formula  case  method  remark  result
a free-standing (011) film of 6 cation layers cut from polar orthorhombic (Pca21) ZrO2  polar axis c, bare  r²SCAN on r²SCAN+rVV10 geometries  not checked against measurements; includes the effect of the field from its faces' net charge; it may have no barrier to the lower form; only metastable  excess energy per surface area (mean of both faces, relative to the crystal) 1.765 J/m²; energy relative to the bulk monoclinic (P21/c) phase 744.6 meV per cation
isolated GaN(0001) slab of 6 cation planes built from the P6_3mc wurtzite phase  2×2 cell, with 1 × (NH2⁻ added on the positive face and H⁺ added on the negative face) per 35 Å² cell  r²SCAN on r²SCAN+rVV10 geometries  not checked against measurements; unsure, as the film's gap is nearly or fully closed in r2SCAN+rVV10; without spin, though a triplet is lower in r2SCAN+rVV10; includes the effect of the field from its faces' net charge; it may have no barrier to the lower form; only metastable  excess energy per surface area (mean of both faces, relative to the crystal and free NH3 at 0 K) 2.180 J/m²; energy relative to the bulk wurtzite (P63mc) phase and free NH3 at 0 K 398.3 meV per cation; energy change from the bare film (per pair of charges put on the faces, taking up NH3, negative if favorable) -4.897 eV
free-standing (010) slab of polar orthorhombic (Pca21) HfO2 with 2 cation layers  polar axis c, in-plane lattice relaxed, with areas as cut, bare  one-shot HSE06 on r²SCAN+rVV10 orbitals and geometries  not checked against measurements; the film left that phase as it relaxed, and what it became depends on the search  excess energy per surface area (mean of both faces, relative to the crystal) 0.672 J/m²; energy relative to the bulk monoclinic (P21/c) phase 624.3 meV per cation
free-standing (101) slab of polar orthorhombic (Pca21) Hf0.5Zr0.5O2 with 8 cation layers  polar axis c, Hf and Zr in alternate planes, with 3 × (O added as a peroxide) on each face per 37 Å² cell  r²SCAN on r²SCAN+rVV10 geometries  not checked against measurements; includes the effect of the field from its faces' net charge  excess energy per surface area (mean of both faces, relative to the crystal and free O2 at 0 K) 2.326 J/m²; energy relative to the bulk monoclinic (P21/c) phase and free O2 at 0 K 722.6 meV per cation